Computed values

W2Mo5 (I4/mmm)
functional: vdW-DF2
average DOS within approximately ±0.4 eV of the Fermi level: 0.616 states/eV per atom

ordered Cd0.8Zn0.2Te (Cm), point defect S_Te (site 3 of 5), site fraction 1/15
functional: DFT (r2SCAN)
cell parameter a: 15.02 Å
lattice parameter b: 4.533 Å
lattice constant c: 11.14 Å
average bond length at the dopant site (4 nearest neighbors): 2.539 Å
relative change in volume per atom: -2.194 %

RuTa11 (Immm)
functional: r²SCAN+SOC
average DOS within approximately ±0.4 eV of the Fermi level: 1.031 states/eV per atom

BeSr2P2 (Cmc21)
functional: PET-OMAD-S (machine-learned potential)
modulus of rigidity (Hill average): 30.67 GPa
Hill-averaged Young's modulus: 75.68 GPa
VRH Poisson's ratio: 0.234
longitudinal sound velocity v_l (polycrystalline): 5.079 km s⁻¹
S-wave velocity of the polycrystalline material: 2.994 km s⁻¹
Debye temperature from elastic wave velocities: 342.9 K

La3LuAl4O12 (Im-3m)
functional: DFT (PBEsol)
enthalpy of formation: -3.34 eV per atom

Sc4C2Bi (R-3m), point defect W_Sc (site 2 of 2), x_W = 6.25%
functional: TM
average DOS within approximately ±0.4 eV of the Fermi level: 0.616 states/eV per atom

Ga5AlAs2Sb4 (Cm), neutral As vacancy (next to 4 Ga), 36-atom cell
functional: DFT (r2SCAN)
remark: doubtful: a label or description may not fit the structure that was computed
avg. 1NN radial relaxation around the defect (+ outward, − inward): -0.681 Å

Sc2Se (Pnma), (100) surface, d_slab = 10.8 Å
functional: hybrid DFT (HSE06)
average DOS within approximately ±0.2 eV of the Fermi level: 0.618 states/eV per atom

Bi3SbTe2 (C2/c)
functional: DFT (r2SCAN)
remark: doubtful: it relaxed to a cell whose proportions differ from the given one's by over 8%
average DOS within approximately ±0.4 eV of the Fermi level: 0.619 states/eV per atom

thortveitite-type Sc2Ge2O7
functional: revPBE0
theoretical largest eigenvalue gap in the neighborhood of the Fermi level: 7.214 eV
theoretical ε(lowest unoccupied) − ε(highest occupied): 7.214 eV

Zn3Cd2Mg3O8 (P3m1), neutral point defect V_Zn (site 2 of 3), supercell size: 48 atoms
functional: DD-r²SCANH
remark: doubtful
net μ_spin per cell: 2 μB

Al3Co2Nb (P4/mmm), (110) surface, d_slab = 8.0 Å
functional: DFT (r2SCAN)
average nearest-neighbor distance ⟨d_NN⟩: 2.460 Å
z_max − z_min of the slab's atomic positions: 6.207 Å
closest atom–atom distance: 2.362 Å

In4Ga3As4Sb3 (Cm), neutral Sb vacancy (site 2 of 3), 42-atom cell, from the pure elements
functional: DFT (LDA)
remark: doubtful: it includes the strain energy of another functional's geometry
formation enthalpy: 1.65 eV

CdPb4Te5 (C2/m)
functional: r²SCAN+SOC
remark: doubtful: it includes the strain energy of another functional's geometry
enthalpy of formation: -0.41 eV per atom

InZrSeS (R3m), point defect W_Zr, site fraction 1/7
functional: DFT (PBEsol)
substitution energy E_sub: 3.23 eV

AlNaI4 (I-4), (100) surface, d_slab = 7.1 Å
functional: r²SCAN+rVV10
ionisation energy: 6.85 eV